crystal & symmetry & system & functional & chromium Bader net charge at a total defect charge of +1 [e] & chromium Bader net charge at a total defect charge of 0 [e] & chromium Bader net charge at a total defect charge of -1 [e] \\
\hline
gallium aluminum arsenide Ga7AlAs8 & F-43m, No. 216 & Cr_Al defect, an ordered alloy & r2SCAN & 1.03 & 1.01 & 0.93 \\